Relaxed structures from a DFT study of these cases:
- interstitial B in TaN (P-62m)
- a neutral N vacancy in TaN (P-62m)
- B trapped at a vacancy of N in TaN (P-62m)
- a neutral Ta vacancy in TaN (P-62m); the lowest of the inequivalent Ta sites
- B trapped at a vacancy of Ta in TaN (P-62m); the lowest of the inequivalent Ta sites
- B migration by the interstitial mechanism in TaN (P-62m); at rest B takes a site of N and pushes that atom out

They can include metastable forms, forms that only their symmetry keeps from distorting, and reference structures, such as a clean host or a free molecule. Many lattices were held, and may come from another functional. Learned potentials proposed many of the starting structures, and made any amorphous part.

A supercell (1 B, 48 N and 47 Ta atoms), relaxed in r2SCAN:
96
Lattice="5.2104 -9.0247 0 -5.2104 -9.0247 0 0 0 -11.6517" pbc="T T T"
N 1.63 -11.735 -11.651
N 1.556 -15.324 -11.646
Ta 2.599 -13.537 -11.647
N -1.027 -10.772 -11.649
N -3.52 -9.134 -11.619
Ta 0.006 -9.018 -11.647
N 2.074 -9.011 -11.646
N -1.075 -7.282 -11.649
N -0.575 -4.498 -11.65
N -0.75 -1.512 -11.621
B -4.888 -9.58 -11.047
Ta -0.024 -15.04 -10.22
Ta 0.02 -12.009 -10.199
Ta -2.616 -10.554 -10.193
Ta 2.651 -10.498 -10.196
Ta -2.657 -7.544 -10.196
Ta 2.605 -7.495 -10.22
Ta -0.033 -6.022 -10.198
Ta 0.023 -3.005 -10.193
N 4.191 -7.264 -8.769
N 1.576 -15.307 -8.74
Ta -2.596 -13.549 -8.741
N -0.552 -13.53 -8.748
Ta 2.601 -13.538 -8.746
N 1.595 -11.76 -8.748
N -1.015 -10.787 -8.739
Ta -5.201 -9.034 -8.748
N -3.168 -9.031 -8.737
Ta 0.006 -9.019 -8.745
N 2.049 -9.02 -8.741
N -1.038 -7.263 -8.748
N 1.57 -6.282 -8.748
N -0.57 -4.515 -8.739
N 1.592 -2.763 -8.733
N -1.017 -1.768 -8.738
Ta -0.002 -15.041 -7.293
Ta 0.004 -12.026 -7.287
Ta -2.602 -10.538 -7.28
Ta 2.609 -10.528 -7.285
Ta -2.614 -7.518 -7.284
Ta 2.6 -7.515 -7.292
Ta -0.009 -6.024 -7.287
Ta -0.001 -3.012 -7.28
Ta -0.002 -18.04 -5.802
N 1.579 -15.303 -5.824
Ta -2.6 -13.539 -5.827
N -0.558 -13.53 -5.828
Ta 2.604 -13.536 -5.826
N 1.586 -11.765 -5.825
N -1.016 -10.788 -5.825
N -3.167 -9.029 -5.825
Ta 0.006 -9.02 -5.825
N 2.046 -9.022 -5.825
N -1.03 -7.259 -5.825
N 4.18 -7.246 -5.83
N 1.574 -6.279 -5.828
N -0.567 -4.517 -5.825
N 1.584 -2.75 -5.822
N -1.019 -1.769 -5.824
Ta -0.009 -15.033 -4.369
Ta 0.006 -12.023 -4.368
Ta -2.601 -10.533 -4.369
Ta 2.609 -10.529 -4.364
Ta -2.613 -7.521 -4.366
Ta 2.598 -7.506 -4.369
Ta -0.011 -6.025 -4.368
Ta -0.004 -3.011 -4.368
Ta -0.005 -18.034 -2.984
N 1.576 -15.304 -2.925
Ta -2.601 -13.541 -2.917
N -0.554 -13.522 -2.914
Ta 2.601 -13.537 -2.914
N 1.602 -11.755 -2.907
N -1.014 -10.783 -2.917
N -3.197 -9.036 -2.91
Ta 0.008 -9.019 -2.916
N 2.048 -9.019 -2.921
N -1.044 -7.266 -2.909
N 4.183 -7.249 -2.909
N 1.567 -6.279 -2.912
N -0.573 -4.516 -2.917
N 1.59 -2.758 -2.93
N -0.995 -1.745 -2.91
Ta 0.023 -12.006 -1.455
Ta -2.619 -10.553 -1.461
Ta 2.659 -10.487 -1.451
Ta -2.671 -7.539 -1.453
Ta -0.038 -6.028 -1.455
Ta 0.025 -3.007 -1.46
Ta -0.019 -15.038 -1.443
Ta 2.609 -7.499 -1.442
Ta -2.583 -13.571 0.001
N -0.538 -13.497 0
N 4.144 -7.181 -0.01
N 1.536 -6.279 0
N 1.613 -2.798 -0.003
